compound & system & method & remark & solution energy (taking up fluorite CeO2 and giving off monoclinic HfO2) [eV per Ce] & absolute value of the change in the vacuum potential jump on dopant incorporation [eV] \\
\hline
free-standing (101) slab of tetragonal (P42/nmc) HfO2 with 6 cation layers & indexed on a 3.6 × 3.6 × 5.2 Å cell, bare, doped with 1 Ce for Hf per 45 Å² cell, dopants in the middle layers & LDA on r2SCAN+rVV10 geometries & not checked against measurements & 0.319 & 0.01 \\